Computed values

SnF₄(001) facet, ligand transfer F* + SiHCl(CH3)2 → Cl* + SiHF(CH3)2, which hands Cl to a top Sn atom (originally bonded to 6 F), surface area of 1.65 nm² per cell
functional: transition-state theory on ωB97M-V//r2SCAN+rVV10
remark: r2SCAN+rVV10 missed its lab check on barriers; a higher saddle may lie on the way
common logarithm of the reaction frequency per free site in s⁻¹ at 150 °C, gas supplied at 1 Torr: -4.0
common logarithm of the reaction frequency per free site in s⁻¹ at 250 °C, gas supplied at 1 Torr: -3.3
common logarithm of the reaction frequency per free site in s⁻¹ at 350 °C, gas supplied at 1 Torr: -2.8
common logarithm of the elementary-step rate constant in s⁻¹ at 150 °C, referenced to the adsorbed state: 4.9
common logarithm of the elementary-step rate constant in s⁻¹ at 250 °C, referenced to the adsorbed state: 6.4
common logarithm of the elementary-step rate constant in s⁻¹ at 350 °C, referenced to the adsorbed state: 7.4

α-cristobalite SiO₂(101) with 4.9 single Si-OH groups per nm², reaction O-H* + SiHCl3 → O-SiHCl2* + HCl (first ligand exchange), A = 1.63 nm² per surface cell
functional: transition-state theory on RPBE//r2SCAN+rVV10
remark: r2SCAN+rVV10 missed its lab check on barriers
log10 of the number of barrier crossings per second per free site from the gas at 1 Torr, 100 °C: -15.5
log10 of the number of barrier crossings per second per free site from the gas at 1 Torr, 200 °C: -12.1
log10 of the number of barrier crossings per second per free site from the gas at 1 Torr, 300 °C: -9.9
log10 of the number of barrier crossings per second per free site from the gas at 1 Torr, 400 °C: -8.3